* hydroxylated monoclinic HfO2(-111), with 2.3 terminal OH, 2.3 bridging OH and 2.3 H2O per nm², surface O atom (bonded to H and Hf; accepting an H bond from N; level with the adsorbate-free surface's top heavy atom) beside reacted Zr(NMe2)4 (turned into C8H26N4Zr (with H2 from the slab, on O)), coverage 0.76 per nm²: PBEsol ΔSCF on r2SCAN+rVV10 geometries (remark: its lab check passed, but had no case like this; other products may be lower) O 1s binding energy (referenced to the vacuum level of the adsorbate-free surface, calibrated to one measured line) 535.55 eV, O 1s binding energy shift relative to the substrate peak 0.66 eV